Calculated properties

compound & space group & functional & result \\
\hline
Yb2InGe2 & P4/mbm & PBEsol, quasi-harmonic to first order & orientationally averaged linear TEC α at T = 300 K (GGA-PBEsol) 18.0 ppm/K; Grüneisen γ (PBEsol, 300 K) 1.76; PBEsol thermal pressure coefficient at 300 K 3.33 MPa/K \\
AlB2-type lutetium diboride & P6/mmm & PBEsol, quasi-harmonic to first order & orientationally averaged linear TEC α at T = 300 K (GGA-PBEsol) 6.2 ppm/K; average α_L (PBEsol, 300–1000 K) 7.9 ppm/K; Grüneisen γ (PBEsol, 300 K) 1.26; PBEsol thermal pressure coefficient at 300 K 3.39 MPa/K \\
AlSiS4 & C2/m & PBEsol, quasi-harmonic to first order & orientationally averaged linear TEC α at T = 300 K (GGA-PBEsol) 6.5 ppm/K; average α_L (PBEsol, 300–1000 K) 7.6 ppm/K; Grüneisen γ (PBEsol, 300 K) 0.42 \\
Mo4Ni3Al5B4 & Pmmm & PBEsol, quasi-harmonic to first order & orientationally averaged linear TEC α at T = 300 K (GGA-PBEsol) 8.9 ppm/K; average α_L (PBEsol, 300–1000 K) 10.1 ppm/K; Grüneisen γ (PBEsol, 300 K) 1.85; PBEsol thermal pressure coefficient at 300 K 5.48 MPa/K \\
K2LaBrF4 & P4/mmm & PBEsol, quasi-harmonic to first order & orientationally averaged linear TEC α at T = 300 K (GGA-PBEsol) 28.6 ppm/K; Grüneisen γ (PBEsol, 300 K) 1.47 \\
MoP2 (molybdenum diphosphide) & Cmc21 & PBEsol, quasi-harmonic to first order & orientationally averaged linear TEC α at T = 300 K (GGA-PBEsol) 5.3 ppm/K; average α_L (PBEsol, 300–1000 K) 6.1 ppm/K; Grüneisen γ (PBEsol, 300 K) 1.23; PBEsol thermal pressure coefficient at 300 K 2.96 MPa/K \\
La7Ge2As5 & Cmmm & PBEsol, quasi-harmonic to first order & orientationally averaged linear TEC α at T = 300 K (GGA-PBEsol) 9.8 ppm/K; average α_L (PBEsol, 300–1000 K) 10.1 ppm/K; Grüneisen γ (PBEsol, 300 K) 1.37; PBEsol thermal pressure coefficient at 300 K 1.98 MPa/K \\
NaHfZr2N4 & Cmmm & PBEsol, quasi-harmonic to first order & orientationally averaged linear TEC α at T = 300 K (GGA-PBEsol) 8.5 ppm/K; average α_L (PBEsol, 300–1000 K) 9.7 ppm/K; Grüneisen γ (PBEsol, 300 K) 1.90; PBEsol thermal pressure coefficient at 300 K 5.24 MPa/K \\